First-principles data

The (100) face of orthorhombic WCrB (Immm) (thickness t = 9.1 Å) was studied in BLYP (remark: doubtful: it includes the strain energy of another functional's geometry), where its E_surf equals 3.2 J m⁻².
hexagonal Zr₅RuSb₃ (P6₃/mcm) was studied in DFT-HSE06, where its electronic DOS in a window of about ±0.4 eV centered on the Fermi energy equals 0.631 states/eV per atom.
Within optB88-vdW, orthorhombic Sc₆Ru₅Ge (Immm) is found to have an electronic DOS in a window of about ±0.4 eV centered on the Fermi energy of 0.447 states/eV per atom.
Within rMS-RPBEl, the Au_Ni defect in orthorhombic La₄Pt₃Ni (Pmm2) (sublattice concentration 1/4) (remark: doubtful: the average over energy may be far from the value at the Fermi level itself, and can even change the other way) is found to have an electronic DOS in a window of about ±0.4 eV centered on the Fermi energy of 0.745 states/eV per atom.
tetragonal WMoSi₂ (P4mm) was studied in r2SCAN+rVV10, where its electronic DOS in a window of about ±0.4 eV centered on the Fermi energy equals 0.303 states/eV per atom.
Within HISS+SOC, a two-dimensional structure of rhombohedral HfZr₂S₃Se₃ (R3) (3-layer-thick film) (remark: doubtful) is found to have a VBM depth below vacuum of 6.7 eV.
Within DFT-PBEsol, CsRb3Ir2Cl2Br10 (Pmm2) is found to have a ΔE_f of -1.1 eV/atom.
Within WC, the (110) face of monoclinic Cs₂ZrCl₄Br₂ (C2/m) (thickness t = 12.7 Å) (remark: doubtful: it includes the strain energy of another functional's geometry) is found to have an E_surf of 0.1 J m⁻².
The (101̄0) face of hexagonal ZrPtSi (P6̄2m) (thickness t = 3.8 Å) was studied in DFT-r2SCAN (remark: doubtful), where its workfunction equals 4.7 eV.
The (010) face of orthorhombic Ni₄InSb (Cmcm) (thickness t = 8.7 Å) was studied in DFT-r2SCAN, where its workfunction equals 4.1 eV.
Within DFT-r2SCAN, the (101̄0) face of D019 Ti₃Sn (P6₃/mmc) (thickness t = 5.1 Å) is found to have an E_surf of 1.6 J m⁻².
The (100) face of orthorhombic MgNiSn₂ (Cmmm) (thickness t = 11.5 Å) was studied in DFT-r2SCAN, where its workfunction equals 4.2 eV.
The (110) face of tetragonal Cs₄CrTe₄ (I4̄2m) (thickness t = 10.6 Å) was studied in DFT-r2SCAN, where its magnetization M equals 0.2 μB/atom.
Al substituting for V in tetragonal LaVO4 (I41/amd) (1 in 8) was studied in rMS-RPBEl, where its net magnetic moment of the simulation cell (spin only) equals 2 μ_B and its maximum atom-resolved spin moment equals 0.349 μ_B.
Within DFT-PBEsol, the (100) face of tetragonal Na₂ZnSiSe₄ (I4̄) (thickness t = 13.3 Å) is found to have an average distance from each atom to its closest neighbor of 2.442 Å, a geometric slab thickness excluding atomic radii of 12.60 Å and a shortest interatomic contact of 2.212 Å.
Within MACE-MPA-0 (machine-learned potential), tetragonal ZrTi₄Fe₅ (P4/mmm) is found to have an elastic stiffness constant C44 of 59.80 GPa, a Poisson's ratio (Hill) of 0.304, a longitudinal sound speed in the polycrystalline material of 6.322 km s⁻¹, an isotropic aggregate V_S of 3.356 km s⁻¹ and a Debye temperature derived from elastic moduli of 468.8 K.
The (001) face of alpha-digallium tetrabromide (thickness t = 5.0 Å) was studied in SOGGA, where its calculated minimum direct energy gap equals 3.333 eV.
tetragonal ZrTiFe₂Ir₂Ga₂ (P4̄m2) was studied in DFT-PBEsol, where its calculated band gap equals 0.0 eV.
Within optB88-vdW, the V_Ti⁰ defect (next to 6 Al, 6 Pd and 2 Ti) in rhombohedral Ti₃Pd₂Al₂ (R3̄m) (supercell size: 28 atoms) is found to have an electronic DOS in a window of about ±0.4 eV centered on the Fermi energy of 0.817 states/eV per atom, a degree of spin polarisation around E_F of 8.54 %, a net magnetic moment of the simulation cell (spin only) of 7.422 μ_B and a maximum atom-resolved spin moment of 1.201 μ_B.
Within rVV10, rhombohedral MnPdTe₂ (R3m) is found to have a magnetization M of 0.9 μB/atom.
The (112̄0) face of rhombohedral AuCoS₂ (R3̄m) (thickness t = 10.0 Å) was studied in PET-OMat-S (machine-learned potential), where its E_surf equals 0.6 J m⁻².
The V_Al⁰ defect in rhombohedral Co₂CuAl₂ (R3̄m) (vs. pure elements, 35 atoms/cell) was studied in DFT-r2SCAN, where its defect formation energy equals 1.1 eV.
triclinic Rh₄Co₆NiRu (P1̄) was studied in HSE12s (remark: doubtful: the cell isn't fully relaxed), where its V/N equals 14 Å3/atom.
Within r2SCAN+SOC, the W_V defect (next to 4 Al and 8 V) in monoclinic V₅Al₃ (C2/m) (sublattice concentration 1/20) is found to have an electronic DOS in a window of about ±0.4 eV centered on the Fermi energy of 0.772 states/eV per atom.
orthorhombic In₆Ga₄As₃P₃Sb₄ (C222) was studied in DFT-r2SCAN, where its mixing energy relative to In₃Ga₂As₃Sb₂ and In₃Ga₂P₃Sb₂ in the I4̄m2 structure equals -0.305 meV/atom.
Within DFT-HSE06, the V_Nb⁰ defect in tetragonal NbAuAl (I4mm) (supercell size: 27 atoms) is found to have an electronic DOS in a window of about ±0.4 eV centered on the Fermi energy of 0.340 states/eV per atom.
The V_O⁰ defect (2-fold site) in rhombohedral BaZnCr₂O₈ (R3̄) (supercell size: 36 atoms) was studied in DFT-PBEsol, where its calculated HOMO-LUMO gap equals 0.000 eV.
Within SCAN+rVV10, tetragonal RbKNaReO₄ (I4̄) is found to have an electron band mass of 1.79 m0.
Within DFT-PBEsol, the Bi_Mg defect (next to 2 S and 2 Te) in triclinic Mg₃Zn₃S₂Te₄ (P1) (sublattice concentration 1/9) is found to have a substitution energy E_sub of 3.0 eV.
The Ti_Zr defect in rhombohedral Zr₂PdAl₃ (R3̄m) (sublattice concentration 1/8) was studied in DFT-r2SCAN, where its a equals 5.324 Å, its c lattice constant equals 12.57 Å, its ⟨d⟩ from the doped site to its 16 NNs equals 3.098 Å and its per-atom volume change ΔV/V_0 equals -1.176 %.
Within optB86b-vdW, monoclinic Mg₅YAg₆ (P2/m) is found to have an electronic DOS in a window of about ±0.4 eV centered on the Fermi energy of 0.352 states/eV per atom.
The Na_Mg defect in monoclinic MgMoF₅ (C2/c) (sublattice concentration 1/4) was studied in DFT-HSE06 (remark: not the ground state; doubtful: the k-mesh, or the interpolation on it, may be too coarse), where its calculated HOMO-LUMO gap equals 0.212 eV.